WMoO6 in Pm, Ta substituting for W, 1 in 4 by rVV10 => net spin magnetic moment per cell 1 μB, largest atomic spin magnetic moment 0.499 μB
(11$\bar{2}$0)-oriented NiCu$_{3}$ surface in #166, d$_{slab}$ = 3.7 Å by PBE => workfunction 4.3 eV
(110)-oriented PbSnTe$_{2}$ surface in #123, d$_{slab}$ = 13.0 Å by PBE => ⟨d$_{NN}$⟩ 3.076 Å, height difference between the highest and lowest nuclei in the film 9.961 Å, minimum nearest-neighbour distance 3.018 Å
(110)-oriented L10 CoNi surface in #123, d$_{slab}$ = 6.9 Å by PET-OMat-S (machine-learned potential) => surface energy σ 2.5 J m⁻²